Simulation summary

Task: estimate the r²SCAN+rVV10 result for a surface Rh atom (bonded to 9 Rh, and to F of the adsorbate; level with the adsorbate-free surface's top heavy atom; one of 6 alike) beside reacted F2 (split into 2 × F (on Rh)) on bare Rh(111) (coverage 1.01 per nm²) (remark: other products may be lower).
Answer: shortest bond length Rh-Rh 2.60 Å, longest bond length Rh-Rh 2.74 Å and bond length Rh-F (to the adsorbate) 2.23 Å

Q: What does r²SCAN ΔSCF give for an O atom (bonded to 3 Hf at 1.99 to 2.11 Å; 3.3 Å into the monoclinic HfO2(001) from the electrode's outer plane) in a stack of TiN(111)/m-HfO₂(001)/TiN(111) stack (remark: atoms' shifts narrowly missed their lab check; one small model of the interface; the shift's zero is unsure by a few tenths of an eV)?
A: The core-level O 1s binding-energy shift (relative to the mean line 3 to 5.5 Å from the metal in the monoclinic HfO2(001)) is -0.17 eV.

Q: What does HSE06 give for interstitial O in amorphous In-Zn oxide (In:Zn = 1:5) (at a site where it rests at charge 0 as a peroxide ion, with O bonded to In at 2.16 Å, In at 2.21 Å, and O bonded to Zn at 1.97 Å, Zn at 2.00 Å) (remark: a learned potential made the glass; not checked against measurements, and a related check on crystals missed; a single hole may be bound too weakly; one site in one model; a lower form of another sort isn't counted)?
A: The transition level below conduction band (0/-1) is 0.42 eV, the transition level below conduction band (-1/-2) is 1.11 eV, the transition level above valence band (0/-1) is 1.55 eV and the transition level above valence band (-1/-2) is 0.86 eV.

Q: What does binary-encounter-Bethe (BEB) theory on Hartree-Fock orbitals with an ωB97M-V threshold give for gaseous GaEt3 (name: triethylgallium (TEGa)) (remark: not checked against measurements)?
A: The electron-impact ionization rate coefficient (Maxwellian electrons, kT = 2 eV) is 5.9e-16 m³/s, the electron-impact ionization rate coefficient (Maxwellian electrons, kT = 3 eV) is 4.3e-15 m³/s, the electron-impact ionization rate coefficient (Maxwellian electrons, kT = 5 eV) is 2.7e-14 m³/s and the electron-impact ionization rate coefficient (Maxwellian electrons, kT = 10 eV) is 1.4e-13 m³/s.

Task: estimate the r²SCAN+rVV10 result for the reaction Mo(C6H6)2 → C12H11Mo* + H* (by C-H scission, on the surface's metal atoms) at a full inhibitor layer of butanethiol (bound by BuSH → C4H9S* + ½ H2; 5.6 per nm²) on bare TiN(100) (1.78 nm² cell) (remark: not checked against measurements; a structure isn't fully relaxed; from a constrained structure, not a true saddle; the inhibitors move aside, over an unknown barrier; the reference layer relaxed to a lower form).
Answer: transition-state energy (relative to the separated reactants) 6.65 eV and shift of the transition-state energy by the inhibitor (inhibited less uninhibited surface, each at its best site) 6.32 eV

Q: What does ωB97M-V/SMD//B3LYP-D4 give for the breaking of the Ge-O bond in a cluster model of GeO₂, Ge(OH)₂F-OGe(OH)₃, on reaction with HCl in the aqueous phase (reactants plus 3 explicit H2O, preformed etchant complex conc. 1 M, associative mechanism) (remark: this method missed its lab check)?
A: The electronic energy of the reactant complex relative to the separated reactants is -61.6 kJ/mol, the electronic energy of the first transition state relative to the separated reactants (Ge-Cl forms) is -57.2 kJ/mol, the electronic energy of the first intermediate relative to the separated reactants (adduct) is -73.7 kJ/mol, the electronic energy of the second transition state relative to the separated reactants (H transfer) is -57.0 kJ/mol, the electronic energy of the second intermediate relative to the separated reactants (adduct) is -64.9 kJ/mol and the electronic energy of the third transition state relative to the separated reactants (Ge-O breaks) is -46.1 kJ/mol.

Q: What does scalar-relativistic MP2 give for an isolated pair of neutral Li and Ga atoms (lowest electronic state found, relative to the separate atoms) (remark: not checked against measurements)?
A: The interaction energy (0.07 Å apart) is 11313.8 eV, the interaction energy (0.1 Å apart) is 6625.3 eV, the interaction energy (0.125 Å apart) is 4621.3 eV, the interaction energy (0.15 Å apart) is 3366.3 eV, the interaction energy (0.2 Å apart) is 1924.2 eV and the interaction energy (0.25 Å apart) is 1180.9 eV.

Task: estimate the rev-vdW-DF2//r²SCAN+rVV10 result for the reaction Zr* + 4 F* + HCl(g) → Zr vacancy + ZrF3Cl(g) + HF(g) at a top Zr atom (originally bonded to 6 F) on amorphous ZrF₄ (a-ZrF₄) (surface area of 1.39 nm² per cell) (remark: r2SCAN+rVV10 missed its lab check on which materials etch; one site of one small amorphous model).
Answer: overall reaction energy per atom removed 2.62 eV